Simulation summary

## gas-phase negative ion formation via e⁻ + GaCl(NH2) → Ga(NH2) + Cl⁻
B2GP-PLYP-D3(BJ)//ωB97X-D3(BJ) results
remark: not checked against measurements
thermochemical threshold energy at 0 K: -1.08 eV

## gas-phase dissociative electron attachment e⁻ + Ir(MeCp)(C2H4)2 → Ir(C2H4)2 + MeCp⁻
ωB97M-V//ωB97X-D3(BJ) results
remark: not checked against measurements
thermochemical threshold energy at 0 K: 2.13 eV

## gas-phase DEA channel Ir(CO)(NO) + e⁻ → Ir(CO) + NO⁻
r²SCAN-D4//ωB97X-D3(BJ) results
remark: not checked against measurements
thermochemical threshold energy at 0 K: 2.73 eV

## gas-phase ion-pair formation e⁻ + SnHMe2 → SnMe2⁺ + H⁻ + e⁻
CCSD(T)//ωB97X-D3(BJ) results
remark: not checked against measurements
thermochemical threshold energy at 0 K: 8.96 eV